- monoclinic Zn₄Au₂Zr₃ (C2/m, monoclinic): r²SCAN logarithmic volume derivative of the magnetic moment 7.22, inverse volume compressibility 118 GPa
- rhombohedral CaBiB₂O₆ (R3̄, rhombohedral): r²SCAN elastic constant C11 208 GPa, elastic constant C12 80.3 GPa, elastic constant C13 72.0 GPa, elastic constant C33 117 GPa, elastic constant C44 48.9 GPa, elastic constant C14 20.6 GPa